Computed values

r2SCAN+rVV10 gives Ca3Ce2P6Th [C2/m] a distance between the nearest cerium and phosphorus atoms of 2.85 Å, a distance between the nearest thorium and phosphorus atoms of 2.89 Å and a distance between the nearest calcium and phosphorus atoms of 2.95 Å.
r2SCAN meta-GGA gives Ag2Ba2Ca [P4/mbm] a plasma frequency ω_p of 2.44 eV, a v_F,rms of 3.65 ×10⁵ m/s, a resistivity–mean free path product (ρλ) of 31.5 ×10⁻¹⁶ Ω m², a smallest intraband plasma frequency of 2.34 eV, a largest intraband plasma frequency of 2.49 eV and a resistivity–mean free path product along the best axis of 30.4 ×10⁻¹⁶ Ω m².
r2SCAN meta-GGA gives CsF8Np [P4/nmm] a hole effective mass m_h* in the (001) plane of 18 mₑ and a hole effective mass along c of 35 mₑ.
HSE06 hybrid DFT gives Cr(Se2O5)(HSeO3) [P21/c] a computed smallest direct band-gap energy E_g,dir of 4.71 eV.
r2SCAN meta-GGA predicts that RbCmO2 [R-3m] has an energy above the convex hull of 0.0 meV per atom, an atomisation energy per atom of 5.27 eV per atom, a ρ_calc of 8.22 g cm⁻³, a net magnetic moment of 0.00 μB per formula unit and a formation energy with SOC of -2.706 eV per atom.
r2SCAN meta-GGA predicts that Li2O2Pd [Immm] has an average QTAIM atomic volume of Li of 3.0 Å^3, an average QTAIM atomic volume of Pd of 18.9 Å^3 and an average QTAIM atomic volume of O of 13.3 Å^3.
r2SCAN shifted to the HSE06 gap gives Eu(SeO3)Cl [Pnma] a n(0) of 1.85, an electronic part of the relative permittivity (ε_el) of 3.41, a refractive index at a wavelength of 589 nm of 1.96, a long-wavelength birefringence of 0.119, a birefringence at a wavelength of 589 nm of 0.146 and an energy at which direct absorption first reaches 1 per micrometre of 2.73 eV.
r2SCAN meta-GGA gives AuCo2Hf [P4/mmm] a reflectivity (450 nm) of 58 %, a reflectivity (550 nm) of 60 %, a reflectivity (633 nm) of 59 % and a reflectivity (650 nm) of 59 %.